DFT results

| formula | case | theory | ground-state spin multiplicity (2S + 1) |
|---|---|---|---|
| gaseous P(OEt) | name: ethoxophosphorus | ωB97M-V//ωB97X-D3(BJ) | 3 |